Computed values

When Cu3 Ge1 Zn1 (R-3m) is calculated with DFT (r2SCAN), the reflectance (450 nm) is 64 %, the reflectance (550 nm) is 71 %, the reflectance (633 nm) is 76 % and the reflectance (650 nm) is 77 %. When Sn2 Ti1 (Fddd) is calculated with DFT (r2SCAN), the reflectance (450 nm) is 48 %, the reflectance (550 nm) is 52 %, the reflectance (633 nm) is 53 % and the reflectance (650 nm) is 54 %. We ran DFT (r2SCAN) on Ag5 Au6 Mg1 (Cmmm) and found that its reflectance (450 nm) is 56 %, its reflectance (550 nm) is 80 %, its reflectance (633 nm) is 89 % and its reflectance (650 nm) is 90 %. We ran DFT (r2SCAN) on Hf1 Mn1 Rh2 (Fm-3m) and found that its reflectance (450 nm) is 45 %, its reflectance (550 nm) is 44 %, its reflectance (633 nm) is 47 % and its reflectance (650 nm) is 47 %. We ran DFT (r2SCAN) on Ni5 Si4 Y2 (Fmmm) and found that its reflectance (450 nm) is 39 %, its reflectance (550 nm) is 36 %, its reflectance (633 nm) is 41 % and its reflectance (650 nm) is 44 %. We ran DFT (r2SCAN) on Ag1 Au1 Ca1 In1 (F-43m) and found that its reflectance (450 nm) is 76 %, its reflectance (550 nm) is 83 %, its reflectance (633 nm) is 85 % and its reflectance (650 nm) is 85 %. We ran DFT (r2SCAN) on Ge1 S4 Se3 Y8 (R-3m) and found that its reflectance (450 nm) is 21 %, its reflectance (550 nm) is 27 %, its reflectance (633 nm) is 37 % and its reflectance (650 nm) is 43 %. We ran r2SCAN+U on Ac1 Ba1 Mn1 O4 (I4mm) and found that its reflectance (450 nm) is 11 %, its reflectance (550 nm) is 8 %, its reflectance (633 nm) is 9 % and its reflectance (650 nm) is 10 %. When Ag2 Ga1 La8 (C2/m) is calculated with DFT (r2SCAN), the reflectance (450 nm) is 62 %, the reflectance (550 nm) is 66 %, the reflectance (633 nm) is 67 % and the reflectance (650 nm) is 67 %. We ran DFT (r2SCAN) on Ga5 Pd1 (P2<sub>1</sub>/m) and found that its reflectance (450 nm) is 68 %, its reflectance (550 nm) is 69 %, its reflectance (633 nm) is 62 % and its reflectance (650 nm) is 62 %. We ran DFT (r2SCAN) on Mn1 Rh1 Ru1 Ti1 (F-43m) and found that its reflectance (450 nm) is 57 %, its reflectance (550 nm) is 58 %, its reflectance (633 nm) is 57 % and its reflectance (650 nm) is 56 %. We ran DFT (r2SCAN) on Sc2Ni3Si5 (Cmc21) and found that its reflectance (450 nm) is 55 %, its reflectance (550 nm) is 54 %, its reflectance (633 nm) is 52 % and its reflectance (650 nm) is 52 %. When Ba2IrGa7 (P-4m2) is calculated with DFT (r2SCAN), the reflectance (450 nm) is 51 %, the reflectance (550 nm) is 60 %, the reflectance (633 nm) is 62 % and the reflectance (650 nm) is 63 %. We ran DFT (r2SCAN) on Hf6 Mn1 Ru5 (Immm) and found that its reflectance (450 nm) is 50 %, its reflectance (550 nm) is 53 %, its reflectance (633 nm) is 53 % and its reflectance (650 nm) is 52 %. When Au2 Pt4 Si7 (C2/m) is calculated with DFT (r2SCAN), the reflectance (450 nm) is 49 %, the reflectance (550 nm) is 49 %, the reflectance (633 nm) is 53 % and the reflectance (650 nm) is 53 %. We ran DFT (r2SCAN) on Sc1 Zn3 Zr12 (P4/mmm) and found that its reflectance (450 nm) is 57 %, its reflectance (550 nm) is 58 %, its reflectance (633 nm) is 62 % and its reflectance (650 nm) is 63 %.